Simulation summary

Crystal	Space group	System	Theory	Remark	Result
RuIrCo₃	-	slab cut parallel to the (010) plane, slab thickness of about 7 Å, indexed in the ordered cell, Co atoms nearest the surface replaced with Mn	HSE06 hybrid DFT	-	calculated E_gap 0.0 eV
trigonal Sc₅AlN₆	No. 164	neutral nitrogen vacancy (V_{N}) (site 3 of 3), supercell of 48 atoms	r2SCAN meta-GGA	-	average displacement of first-nearest-neighbor atoms away from the defect site 0.064 Å; maximum displacement of a host atom from its unrelaxed position 0.068 Å
ZrCoC	P-62m	(10-10) surface, 15.4 Å film	r2SCAN+rVV10	-	electron work function 3.4 eV
tetragonal MgInSnBi	No. 99	(110) surface, thickness t = 12.2 Å	r2SCAN meta-GGA	doubtful: the cells may differ in a second way, such as a distortion that only some of them made, so their differences needn't come from the stated change	electron work function 4.0 eV
rhombohedral KNbO3	R3m	Ga substituting for Nb, 1 in 9	N12	doubtful: it includes the strain energy of another functional's geometry	substitutional energy 7.1 eV
rhombohedral NaTiAlTaO₆	No. 146	-	SevenNet-0 (machine-learned potential)	-	K_0 115 GPa
cubic MgZrPdZn	No. 216	-	DFT (PBEsol)	without LO-TO splitting	maximum zone-center phonon frequency (no LO-TO splitting) 263 1/cm
cubic Ti₃Ge	No. 223	antimony incorporated on the germanium sublattice (Sb_{Ge}), 1 out of 8	DFT (PBEsol)	-	electronic DOS in a window of about ±0.4 eV centered on the Fermi energy 1.394 states/eV per atom
tetragonal YIn₆GaN₈	No. 111	mercury incorporated on the indium sublattice (Hg_{In}) (site 3 of 3), 1 out of 12	r2SCAN+rVV10	-	total magnetic moment per cell 1 μB; maximum atom-resolved spin moment 0.164 μB
monoclinic Sr₂GaSbP	No. 11	-	DFT-LDA	-	electronic DOS in a window of about ±0.2 eV centered on the Fermi energy 0.404 states/eV per atom
tetragonal TiNiGe₂	No. 129	-	HISS	-	electronic DOS in a window of about ±0.2 eV centered on the Fermi energy 0.464 states/eV per atom
orthorhombic ZrPdSi	No. 62	cadmium incorporated on the palladium sublattice (Cd_{Pd}), 1 out of 8	r2SCAN+rVV10	-	substitutional energy 2.3 eV
trigonal La₃BiS₂	No. 164	(112̄0) surface, thickness t = 8.6 Å	LDA (VWN)	-	calculated E_gap 0.0 eV
tetragonal Sr₂MgRhO₆	No. 87	-	vdW-DF2	not the ground state	electronic DOS in a window of about ±0.4 eV centered on the Fermi energy 0.656 states/eV per atom
monoclinic Zr₂Sn₃Se₁₀	No. 12	neutral zirconium self-interstitial (Zrᵢ), 30-atom supercell, elemental reference states	HSE06+D3(BJ)	doubtful: it includes the strain energy of another functional's geometry	formation energy E_f -2.8 eV
hexagonal Ti₆PtSn₂	No. 189	cadmium incorporated on the tin sublattice (Cd_{Sn}), 1 out of 6	r2SCAN meta-GGA	-	electronic DOS in a window of about ±0.4 eV centered on the Fermi energy 1.000 states/eV per atom